Calculated properties

## SnSiO4 (space group P21/c), -1% uniaxial strain along [100]
PBEsol results
unit-cell parameter a: 5.224 Å
cell length b: 4.571 Å
c-axis lattice parameter: 5.276 Å
crystal density: 5.952 g/cm^3
avg. NN distance r<sub>NN</sub>: 1.820 Å
min. Si–1NN distance: 1.739 Å

## Sn<sub>3</sub>Si<sub>3</sub>C<sub>4</sub>Ge<sub>2</sub> (space group P3m1, #156)
rev-vdW-DF2 results
unit-cell parameter a: 3.354 Å
c-axis lattice parameter: 20.73 Å
crystal density: 5.212 g/cm^3
avg. NN distance r<sub>NN</sub>: 2.085 Å
min. C–1NN distance: 1.794 Å
maximum distance from C to its first-shell neighbors: 2.097 Å